First-principles data

* Sr<sub>8</sub>AsP<sub>5</sub> (I-4), neutral vacant strontium site (site 2 of 2), 28-atom cell, from the pure elements: LDA (remark: doubtful: it includes the strain energy of another functional's geometry) defect formation enthalpy ΔH<sub>f</sub> 4.22 eV
* Y<sub>6</sub>CoSn<sub>2</sub> (P31m), neutral vacant tin site, 27-atom cell, from the pure elements: r2SCAN+rVV10+SOC defect formation enthalpy ΔH<sub>f</sub> 3.34 eV
* TaWIr<sub>6</sub> (P-6m2), neutral hydrogen at an interstitial site, 24-atom cell, from the pure elements: HSE06 (remark: doubtful: it includes the strain energy of another functional's geometry) defect formation enthalpy ΔH<sub>f</sub> 0.87 eV
* In<sub>3</sub>Al<sub>2</sub>N<sub>5</sub> (I-4m2), neutral vacant aluminum site, 50-atom cell, from the pure elements: HSE06 (remark: doubtful: it includes the strain energy of another functional's geometry) defect formation enthalpy ΔH<sub>f</sub> 9.15 eV
* LaPtPdAl<sub>2</sub> (P4/nmm), neutral vacant platinum site, 30-atom cell, from the pure elements: PBEsol defect formation enthalpy ΔH<sub>f</sub> 3.28 eV
* Y<sub>2</sub>InP (R-3m), neutral yttrium-on-indium antisite defect, 28-atom cell, from the pure elements: PET-OMat-S (machine-learned potential) defect formation enthalpy ΔH<sub>f</sub> 1.50 eV
* Mg2Cd3S5 (R3m), neutral S vacancy (site 4 of 5), 30-atom cell, from the pure elements: r2SCAN defect formation enthalpy ΔH<sub>f</sub> 3.38 eV
* ZrBr<sub>2</sub>I<sub>2</sub> (P-1), neutral copper at an interstitial site, 30-atom cell, from the pure elements: HSE06+D3(BJ) (remark: doubtful: it includes the strain energy of another functional's geometry) defect formation enthalpy ΔH<sub>f</sub> 1.28 eV
* Cs2PtCl2Br2 (Pmm2), neutral platinum-on-bromine antisite defect, 28-atom cell, from the pure elements: PBEsol defect formation enthalpy ΔH<sub>f</sub> 5.27 eV
* HfTa<sub>3</sub>Si<sub>2</sub> (Fmm2), neutral vacant tantalum site (next to 3 Hf, 4 Si and 8 Ta), 36-atom cell, from the pure elements: PBEsol defect formation enthalpy ΔH<sub>f</sub> 2.71 eV
* Ca2Ni3CuGa4 (P-4m2), neutral Ni vacancy (4-fold site), 30-atom cell, from the pure elements: PBEsol defect formation enthalpy ΔH<sub>f</sub> 0.64 eV
* NbCuAl<sub>2</sub> (P4/mmm), neutral nitrogen at an interstitial site, 32-atom cell, from the pure elements: WC (remark: doubtful: it includes the strain energy of another functional's geometry) defect formation enthalpy ΔH<sub>f</sub> -0.37 eV
* Sc<sub>3</sub>In<sub>3</sub>Ga<sub>2</sub>N<sub>8</sub> (C2/m), neutral indium-on-scandium antisite defect (site 2 of 2), 48-atom cell, from the pure elements: PBEsol defect formation enthalpy ΔH<sub>f</sub> 4.40 eV
* GaAl<sub>5</sub>Sb<sub>6</sub> (R3), neutral vacant aluminum site (site 1 of 3), 48-atom cell, from the pure elements: HSE06 (remark: doubtful: it includes the strain energy of another functional's geometry) defect formation enthalpy ΔH<sub>f</sub> 3.48 eV
* silver aluminum selenide (AgAlSe<sub>2</sub>) (R-3m), neutral selenium-on-aluminum antisite defect, 28-atom cell, from the pure elements: MACE-MPA-0+D3(BJ) (machine-learned potential) defect formation enthalpy ΔH<sub>f</sub> 3.14 eV
* RhPdCuAl (F-43m), neutral Cu-on-Al antisite, 32-atom cell, from the pure elements: N12 defect formation enthalpy ΔH<sub>f</sub> 2.43 eV